wurtzite AlN in P63mc, Be on Al's site next to a vacancy of N, charge +1, spin 1/2, about Cs symmetry, nucleus: Al with 4 N at 1.88 to 1.91 Å, 3.11 Å from the atom with the most spin by HSE06 hybrid DFT (remark: the isotropic part lacks core polarization) -> ²⁷Al Fermi contact coupling A$_{iso}$ 6.63 MHz, ²⁷Al dipolar hyperfine coupling b (A$_∥$ = a$_{iso}$ + 2b) 0.36 MHz
α-Al$_2$O$_3$ in R$\bar{3}$c, complex of substitutional hafnium on the aluminum site and substitutional hafnium on the aluminum site, charge +1, spin 1/2, about D3 symmetry, nucleus: Al with 6 O at 1.84 to 1.97 Å, 3.27 Å from the atom with the most spin, mean of 6 alike by PBEsol on HSE06 geometries (remark: the isotropic part lacks core polarization) -> ²⁷Al Fermi contact coupling A$_{iso}$ 0.60 MHz, ²⁷Al dipolar hyperfine coupling b (A$_∥$ = a$_{iso}$ + 2b) 0.29 MHz